Calculated properties

We ran rev-vdW-DF2 on HCOO adsorbed on Br-precovered Mo(321) with 6.3 Br atoms per nm² (in-plane cell area 1.11 nm²) and found that its shortest bond from adsorbate O to surface Mo is 2.09 Å, its longest O-C bond length within the adsorbate is 1.27 Å and its C-H bond length within the adsorbate is 1.10 Å.